Simulation summary

rocksalt-structured MgO/ZnO superlattice with (110) interfaces, 1 and 1 cation planes in turn, stress-free, space group P4/mmm, pseudocubic axes a ≤ b by PBEsol (remark: the same calculation in r2SCAN+rVV10 missed its lab check) -> soft-mode frequency along a 183 cm-1, soft-mode frequency along b 183 cm-1, soft-mode frequency along c 247 cm-1, soft-mode share of the ionic permittivity along a 0.21, soft-mode share of the ionic permittivity along b 0.21, soft-mode share of the ionic permittivity along c 0.55